[optB86b-vdW] GaSe/SnSSe van der Waals heterostructure with GaSe below and SnSSe above, AbbA CbA stacked, SnSSe sequence Se-Sn-S from the bottom, sites lettered from the bottom, anions in capitals, strained to a common lattice (remark: not checked against measurements; sensitive to the choice of valence shells): energy relative to AbbA BaC stacking = -3.86 meV per unit cell, interlayer spacing between the facing atomic planes = 3.121 Å
[r²SCAN + transition-state theory] interstitial O in amorphous In-Ga-Zn oxide (In:Ga:Zn = 3:1:2), mean over sites (remark: a learned potential made the glass; not checked against measurements; it may sooner change its charge at most sites; a lower hop is often missed): log10 of the lowest-barrier hop's rate per second (charge 0, the O-O bond passes to another pair of O, at 100 °C) = -0.1, log10 of the lowest-barrier hop's rate per second (charge 0, the O-O bond passes to another pair of O, at 250 °C) = 3.7, log10 of the lowest-barrier hop's rate per second (charge 0, the O-O bond passes to another pair of O, at 400 °C) = 5.8
[RPBE//rev-vdW-DF2] reaction Ti(N(CH3)2)3(Cp)* → Ti(N(CH3)2)3* + (Cp)* on Si-terminated C54-TiSi2(111) precovered with 8.8 Si per nm², 1.82 nm² cell (remark: the search may have missed a lower arrangement of the layer; the reactant is unbound in this method, so this means little): activation barrier from the adsorbed reactant = 1.11 eV
[r²SCAN+rVV10] α-cristobalite SiO₂(101) with a single-silanol density of 4.9 nm⁻², reaction O-AlMe(OiPr)* + N2O → O-Al(OMe)(OiPr)* + N2 (oxidant's insertion; following O-H* + AlMe2(OiPr) → O-AlMe(OiPr)* + CH4; the grafted Al is bonded to one O and one OH of the surface), 1.63 nm² cell: zero-point correction to the activation barrier (from the adsorbed state) = -0.07 eV, zero-point correction to the transition-state energy (relative to the separated reactants) = -0.05 eV, zero-point correction to the adsorption energy before reaction = 0.02 eV, zero-point correction to the reaction energy (from the separated reactants to the separated products) = 0.02 eV
[HSE06 on r²SCAN geometries] Zn₂SnO₄ (P₄₁₂₂) with Ce replacing 25% of the Sn atoms, i.e. 3.1×10²¹ Ce atoms per cm³, periodic array of neutral dopants, at the undoped r2SCAN lattice, no spin-orbit coupling (remark: not checked against measurements; other states lie between the host-like edges): theoretical gap between the doped cell's filled and empty bands (at the sampled k-points) = 3.494 eV
[r²SCAN] CHf (Fm3̄m), migration of the hafnium vacancy, self-diffusion, rich limits set by the pure elements or spontaneous vacancies, ignoring other compounds (remark: this method missed its lab check; a lower path may be missing; diffusion in real samples may be far faster): activation energy of diffusion with equilibrium vacancies (Hf-rich) = 13.23 eV, activation energy of diffusion with equilibrium vacancies (C-rich) = 11.78 eV
[ωB97M-V/SMD//B3LYP-D4] the aqueous cleavage of the Si-O bond of Si(OH)3-OH by H3PO4, no further explicit waters, etchant at 1 mol/L, associative path (remark: this method missed its lab check): electronic energy of the reactant complex relative to the separated reactants = -40.4 kJ/mol, electronic energy of the first transition state relative to the separated reactants (Si-O forms and H transfer) = 9.7 kJ/mol, electronic energy of the first intermediate relative to the separated reactants (adduct) = -26.4 kJ/mol, electronic energy of the second intermediate relative to the separated reactants (adduct) = -26.4 kJ/mol, electronic energy of the second transition state relative to the separated reactants (Si-O breaks) = -16.7 kJ/mol, electronic energy of the product complex relative to the separated reactants = -47.8 kJ/mol
[optB88-vdW//rev-vdW-DF2] CH₃OH(ads) → CH₃O(ads) + H(ads) on Me-amd-precovered (2.4 nm⁻²) Ru(101̄5), 1.69 nm² cell, Me-amd: N,N'-dimethylacetamidinate (remark: the same calculation in rev-vdW-DF2 missed its lab check on clean surfaces' barriers; the clean surface's cell may differ in width): energy of the transition state less that on the clean surface, both relative to the gas = 0.47 eV
[rev-vdW-DF2] solid Pd(C8H5F3NO)2 (C8H5F3NO has SMILES [O-]C(=Cc1ccccn1)C(F)(F)F), molecular crystal, space group P-1, 2 formula units per primitive cell: lowest optical phonon wavenumber at Γ = 16 cm-1
[RPBE] N at the Σ17 (410)[001] symmetric tilt grain boundary in fcc Cu, 1.26 solute atoms per nm² (remark: the same calculation in r2SCAN missed its lab check): segregation energy from its most stable site in bulk Cu (negative if bound) (most stable site) = -0.84 eV
[r²SCAN] amorphous Ga-Zn oxide (Ga:Zn = 1:1), O atom (bonded to 2 Ga and 1 Zn; 3.02 Å from the defect) at an O vacancy holding one H (charge +1; as H on metal; the missing O was bonded to 2 Ga and 1 Zn; nearest metals Ga at 1.8 Å, Zn at 2.1 Å, Ga at 2.8 Å, Zn at 2.9 Å and Ga at 3.2 Å) (remark: such values missed their lab check; a learned potential made the glass): quadrupole coupling C_Q of ¹⁷O = 5.78 MHz, field-gradient asymmetry η = 0.38
[HSE06] Al vacancy near the interface of a SiO₂ layer on the polar faces of Al₀.₂₅Ga₀.₇₅N, 1.4 Å into the Al0.25Ga0.75N from interface 2, the N face, (000-1), of Al0.25Ga0.75N against SiO2, at a site bonded to 4 N (remark: one site in one model; this method missed its lab check): isotropic N-14 hyperfine coupling of the atom with the most spin (charge state -2) = 38.5 MHz
[HSE06] monoclinic HfO₂ (P2₁/c), Ti_Hf-Hᵢ, net spin 0 μB at charge -1 and 1 μB at charge -2, in a metastable form at charge -1 (remark: one charge is never the lowest (negative U); the pair isn't bound at some charges; such barriers missed their lab check, and real ones can be far lower): classical capture barrier from the configuration-coordinate curves (electron capture at charge -1) = 0.12 eV, Marcus capture barrier (electron capture at charge -1) = 0.13 eV
[rev-vdW-DF2] SiCl3 adsorbed on Si-terminated IrSi(011) (axes b < a < c) precovered with 10.2 P per nm², 1.57 nm² cell (remark: this method missed its lab check on clean surfaces; the surface itself rearranges; an adsorbed state may be short-lived): formation energy (against HCl(g), SiH4(g) and H2(g)) = -3.01 eV, change in adsorption energy from the clean surface (positive if weaker) = 0.92 eV
[r²SCAN] wurtzite AlN (P63mc), B on Al's site next to S on N's site, charge -1 (remark: such values missed their lab check, which had only other elements): initial-state Al 2p binding-energy shift from the perfect crystal (one atom 5.8 Å from the defect's centre) = -0.66 eV
[r²SCAN+rVV10] bare surface of amorphous InGaZnO₄, reaction N2H4 → NHNH2* + H* (dissociative adsorption), 1.16 nm² cell (remark: one patch of a glass that a learned potential made): length of the new H-O bond in the product = 0.97 Å, length of the new N-In bond in the product = 2.16 Å
[PBE0-D3(BJ)//ωB97X-D3(BJ)] protolytic elimination of HCl from W(NH₂)Cl₅ + NH₃ to form W(NH₂)₂Cl₄ in the gas phase (remark: the same calculation in ωB97M-V missed its lab check on activation energies): activation enthalpy at 298 K (from separated reactants, singlet path) = 24.8 kJ/mol
[r²SCAN+rVV10] initially unpassivated 4H-SiC(112̄0) with 11.2 nm⁻² adsorbed Cl, 1.07 nm² cell (remark: a rebuilt layer, which a real surface needn't reach): mean Bader charge (added Cl bonded to 1 Si) = -0.77 e, mean Cl-Si bond length (added Cl bonded to 1 Si) = 2.044 Å
[HSE06-D3(BJ)//r²SCAN+rVV10] hydroxylated wurtzite ZnO(0001) (5.6 bridging OH nm⁻²), reaction O-Sn(NMe2)3* + H2O → O-Sn(NMe2)2(OH)* + HNMe2 (co-reactant's ligand exchange; following O-H* + Sn(NMe2)4 → O-Sn(NMe2)3* + HNMe2; the grafted Sn is bonded to one O and one OH of the surface), 1.08 nm² cell (remark: r2SCAN+rVV10 missed its lab check on barriers; a higher saddle may lie on the way; the barrier may be largely the molecule's release from another site; the polar slab has an unscreened field): activation barrier (from the adsorbed state) = 1.35 eV, transition-state energy (relative to the separated reactants) = 0.07 eV, reverse barrier (from the adsorbed products) = 1.15 eV
[r²SCAN] ordered Sc₀.₁₂₅Al₀.₈₇₅N (Cm), Gd_Al, an ordered alloy, on the 2a site with 4 N neighbours at a mean 1.91 Å (remark: this charge state isn't settled): distance from the Gd atom to its nearest neighbour, N (charge +1) = 2.18 Å, displacement of the Gd atom from the lattice site (charge +1) = 0.15 Å
[r²SCAN+rVV10] octafluorocyclobutane adsorbed on bare In0.5Ga0.5As(110), coverage 0.69 per nm², intact (remark: the alloy is an ordered stand-in): deformation energy of the surface = 0.01 eV, deformation energy of the adsorbate = 0.01 eV, interaction energy of the deformed adsorbate and surface = -0.46 eV, nonlocal dispersion term of the adsorption energy = -0.31 eV
[HSE06 on r²SCAN geometries] non-crystalline In₂O₃, O atom (bonded to 4 In; 3.72 Å from the defect) at interstitial H (charge -1; as a hydroxyl; nearest metals In at 2.7 Å, In at 2.8 Å, In at 2.9 Å, In at 3.2 Å and In at 3.7 Å) (remark: such values missed their lab check; a learned potential made the glass; metals trap two of the electrons, and in HSE06 such forms are almost never as stable as charge +1): quadrupole coupling C_Q of ¹⁷O = 2.26 MHz
[r²SCAN] amorphous In-Zn-O with In:Zn = 1:1, In atom (with a share of the trapped electrons; neighbours O at 2.07, 2.12 and 2.35 Å; nearest metal Zn at 2.63 Å; 3.38 Å from the defect) at interstitial H (charge -1; as a hydroxyl; nearest metals Zn at 2.4 Å, Zn at 2.5 Å, Zn at 2.6 Å, Zn at 2.8 Å and In at 3.3 Å) (remark: such values missed their lab check, which had only other elements; a learned potential made the glass; it may ionize in a larger cell; metals trap two of the electrons, and in HSE06 such forms are almost never as stable as charge +1; the sign means little, as η is near 1): quadrupole coupling C_Q of ¹¹⁵In = -357 MHz, field-gradient asymmetry η = 0.90
[r²SCAN+rVV10] CH₄ adsorbate on a clean TiO₂(001) substrate (anatase phase), coverage 0.78 per nm², intact (remark: the real surface's reconstruction is left out; the surface is metastable, as it has a lower form): deformation energy of the surface = 0.00 eV, deformation energy of the adsorbate = 0.00 eV, interaction energy of the deformed adsorbate and surface = -0.21 eV, nonlocal dispersion term of the adsorption energy = -0.11 eV, zero-point energy change on adsorption = 0.03 eV, highest harmonic wavenumber of the adsorbate = 3138 cm-1